a parallel bilayer of WS2 in AbA BcB stacking, sites lettered from the bottom, anions in capitals
functional: rev-vdW-DF2
remark: not checked against measurements
Δφ (electrostatic potential in vacuum, above minus below): -61.2 mV
interlayer shear mode frequency in the rigid-layer approximation: 17.6 1/cm
interlayer breathing mode frequency in the rigid-layer approximation: 29.6 1/cm
EVB(K) − E_(VB−1)(K): 69 meV
mean on-site electrostatic potential of the top layer with respect to that of the bottom layer: -60.0 mV

5-layer stack of MoS2 in AbA BcB AbA BcB CaC stacking, stacking written from the bottom layer up, anion sites capitalized
functional: HSE06-D3(BJ) on r2SCAN+rVV10 geometries
remark: not checked against measurements
Δφ (electrostatic potential in vacuum, above minus below): -101.3 mV
out-of-plane 2D polarization (positive upward): -0.897 pC/m

a 5-layer stack of BN in Ab Ba Ac Ba Ab stacking, sites lettered from the bottom, anions in capitals
functional: HSE06-D3(BJ) on r2SCAN+rVV10 geometries
remark: not checked against measurements
Δφ (electrostatic potential in vacuum, above minus below): 0.0 mV
out-of-plane 2D polarization (positive upward): 0.000 pC/m

R-stacked bilayer of trigonal prismatic WSe2 with the top-layer anions directly above the bottom-layer metal atoms, stacking written from the bottom layer up, anion sites capitalized
functional: HSE06-D3(BJ) on r2SCAN+rVV10 geometries
remark: not checked against measurements
Δφ (electrostatic potential in vacuum, above minus below): -44.7 mV